Simulation summary

MgV2P2O10 [C2/m], +2% strain applied along the [010] axis / HSE06 hybrid DFT / magnetic moment 0.1 μB per atom
Mn3FeGe2F12 [C2] / SCAN+rVV10 / magnetic moment 1.1 μB per atom
Fe2Co7Pd3 [Cm] / r2SCAN meta-GGA (remark: doubtful: it relaxed to a cell whose proportions differ from the given one's by over 8%) / magnetic moment 1.7 μB per atom
Pu3Cd [P4mm] / HSE06 hybrid DFT / magnetic moment 0.0 μB per atom